{"compound": "MnPtSe4", "space_group": "C2/m", "method": "r2SCAN+rVV10", "remark": "not the ground state", "cell volume per atom [A^3/atom]": 21}
{"compound": "monoclinic HfZrTiPtS8", "space_group": "P2/m", "method": "MACE-MPA-0+D3(BJ) (machine-learned potential)", "cell volume per atom [A^3/atom]": 20}